Calculated properties

When a slab cut parallel to the (010) plane of WIrRh (thickness t ≈ 9 Å (ordered-cell indices)) is calculated with WC, the average DOS within approximately ±0.2 eV of the Fermi level is 1.122 states/eV per atom. We ran DFT-HSE06 on the (010) surface of Sc4NS (C2/m) (10.0 Å film) and found that its WF is 3.16 eV.